DFT results

- Si(110) with adsorbed H covering the rest of the surface, loss peak (mostly the Si-H stretch of SiH bonded to Ge and two Si) in the infrared difference spectrum (after less before, reacting groups only, field normal to the surface, 20 cm-1 line width) of the step Si2H6(g) → Si2H5* + H* (at two bonded surface atoms (bare Ge and bare Ge)), 1.3 nm² cell: r2SCAN+rVV10 (remark: not checked against measurements; this method's intensities are noisy on Si and Ge, and weak ones by twofold or more; the product may have lower forms) equivalent single-line IR intensity of the bleach (peak-height basis, per cell) 10 km/mol
- methylated amorphous SiO2 (a model of SiOCH), with 2.8 Si-CH3 and 1.4 OH per nm², reaction OH* + CF3C2H4SH → C3H4F3S* + H2O, 1.45 nm² cell: r2SCAN+rVV10 (remark: not checked against measurements; one patch of a glass that a learned potential made; the slab may have a lower form) final-state energy with products adsorbed, relative to reactants at infinite separation 0.06 eV, ΔE_rxn (separated reactants → separated products) 0.43 eV, overall energy change from isolated reactants to isolated products (with annealing of the surface) 0.30 eV, gaseous product desorption energy 0.37 eV